ruthenium tetrabromide (P2/m, No. 10)
functional: r2SCAN+rVV10 shifted to the HSE06 gap
calculated absorption threshold measured from the band-gap energy: 0.04 eV
energy at which direct absorption first reaches 10 per micrometre: 1.67 eV
linear absorption coefficient (direct transitions, 589 nm): 40 per μm
maximum theoretical PV efficiency for a 0.5-micrometer-thick absorber (direct absorption only): 30.2 %

Co2PuBr8 (C2/m, No. 12)
functional: r2SCAN+U+rVV10 shifted to the HSE06 gap
calculated absorption threshold measured from the band-gap energy: 0.23 eV
energy at which direct absorption first reaches 10 per micrometre: 1.66 eV
linear absorption coefficient (direct transitions, 589 nm): 2.6 per μm
maximum theoretical PV efficiency for a 0.5-micrometer-thick absorber (direct absorption only): 27.5 %

Ba4SrTe5 (I4/mmm)
functional: r2SCAN+rVV10 shifted to the HSE06 gap
calculated absorption threshold measured from the band-gap energy: 0.40 eV
energy at which direct absorption first reaches 10 per micrometre: 2.94 eV
linear absorption coefficient (direct transitions, 589 nm): 0.00 per μm
maximum theoretical PV efficiency for a 0.5-micrometer-thick absorber (direct absorption only): 8.0 %

ordered Mn2In2Se2.5S2.5 (Cm, No. 8)
functional: r2SCAN+rVV10 shifted to the HSE06 gap
calculated absorption threshold measured from the band-gap energy: 1.08 eV
energy at which direct absorption first reaches 10 per micrometre: 2.87 eV
linear absorption coefficient (direct transitions, 589 nm): 0.51 per μm
maximum theoretical PV efficiency for a 0.5-micrometer-thick absorber (direct absorption only): 11.9 %

vanadium disulfide (Fmm2, No. 42)
functional: r2SCAN+rVV10 shifted to the HSE06 gap
calculated absorption threshold measured from the band-gap energy: 0.20 eV
energy at which direct absorption first reaches 10 per micrometre: 1.49 eV
linear absorption coefficient (direct transitions, 589 nm): 25 per μm
maximum theoretical PV efficiency for a 0.5-micrometer-thick absorber (direct absorption only): 21.4 %

Tl3USn2Se6 (C2/m, No. 12)
functional: r2SCAN+rVV10 shifted to the HSE06 gap
calculated absorption threshold measured from the band-gap energy: 0.15 eV
energy at which direct absorption first reaches 10 per micrometre: 2.16 eV
linear absorption coefficient (direct transitions, 589 nm): 9.2 per μm
maximum theoretical PV efficiency for a 0.5-micrometer-thick absorber (direct absorption only): 28.3 %

In2USnSe4 (P2/m)
functional: r2SCAN+rVV10 shifted to the HSE06 gap
calculated absorption threshold measured from the band-gap energy: 0.65 eV
energy at which direct absorption first reaches 10 per micrometre: 2.03 eV
linear absorption coefficient (direct transitions, 589 nm): 16 per μm
maximum theoretical PV efficiency for a 0.5-micrometer-thick absorber (direct absorption only): 11.8 %

NiAlAm3S7 (P63)
functional: r2SCAN shifted to the HSE06 gap
calculated absorption threshold measured from the band-gap energy: 0.03 eV
energy at which direct absorption first reaches 10 per micrometre: 1.44 eV
linear absorption coefficient (direct transitions, 589 nm): 51 per μm
maximum theoretical PV efficiency for a 0.5-micrometer-thick absorber (direct absorption only): 31.9 %

Magnéli phase V9O17
functional: r2SCAN+U shifted to the HSE06 gap
calculated absorption threshold measured from the band-gap energy: 0.19 eV
energy at which direct absorption first reaches 10 per micrometre: 1.28 eV
linear absorption coefficient (direct transitions, 589 nm): 26 per μm
maximum theoretical PV efficiency for a 0.5-micrometer-thick absorber (direct absorption only): 24.6 %

K2NbBr4Cl2 (C2/m)
functional: r2SCAN+rVV10 shifted to the HSE06 gap
calculated absorption threshold measured from the band-gap energy: 0.22 eV
energy at which direct absorption first reaches 10 per micrometre: 3.02 eV
linear absorption coefficient (direct transitions, 589 nm): 0.10 per μm
maximum theoretical PV efficiency for a 0.5-micrometer-thick absorber (direct absorption only): 7.8 %

Tl3TmSc2Se6 (C2/m, No. 12)
functional: r2SCAN+rVV10 shifted to the HSE06 gap
remark: 4f levels left out
calculated absorption threshold measured from the band-gap energy: 1.15 eV
energy at which direct absorption first reaches 10 per micrometre: 2.95 eV
linear absorption coefficient (direct transitions, 589 nm): 0.28 per μm
maximum theoretical PV efficiency for a 0.5-micrometer-thick absorber (direct absorption only): 7.7 %

LaMgAuTe3 (P2_1/m, No. 11)
functional: r2SCAN+rVV10 shifted to the HSE06 gap
calculated absorption threshold measured from the band-gap energy: 0.07 eV
energy at which direct absorption first reaches 10 per micrometre: 2.10 eV
linear absorption coefficient (direct transitions, 589 nm): 10 per μm
maximum theoretical PV efficiency for a 0.5-micrometer-thick absorber (direct absorption only): 11.9 %

La2Mo2O7 (I41/a)
functional: r2SCAN+U shifted to the HSE06 gap
calculated absorption threshold measured from the band-gap energy: 0.45 eV
energy at which direct absorption first reaches 10 per micrometre: 1.43 eV
linear absorption coefficient (direct transitions, 589 nm): 11 per μm
maximum theoretical PV efficiency for a 0.5-micrometer-thick absorber (direct absorption only): 18.6 %

YNb3Se6 (P63/mcm)
functional: r2SCAN shifted to the HSE06 gap
calculated absorption threshold measured from the band-gap energy: 0.83 eV
energy at which direct absorption first reaches 10 per micrometre: 1.79 eV
linear absorption coefficient (direct transitions, 589 nm): 34 per μm
maximum theoretical PV efficiency for a 0.5-micrometer-thick absorber (direct absorption only): 11.1 %

Rb3LaPu2S6 (C2/m)
functional: r2SCAN+rVV10 shifted to the HSE06 gap
calculated absorption threshold measured from the band-gap energy: 0.54 eV
energy at which direct absorption first reaches 10 per micrometre: 3.69 eV
linear absorption coefficient (direct transitions, 589 nm): 0.00 per μm
maximum theoretical PV efficiency for a 0.5-micrometer-thick absorber (direct absorption only): 7.1 %

Cu2ZrSn2S5 (C2/m)
functional: r2SCAN shifted to the HSE06 gap
calculated absorption threshold measured from the band-gap energy: 0.86 eV
energy at which direct absorption first reaches 10 per micrometre: 2.01 eV
linear absorption coefficient (direct transitions, 589 nm): 14 per μm
maximum theoretical PV efficiency for a 0.5-micrometer-thick absorber (direct absorption only): 10.9 %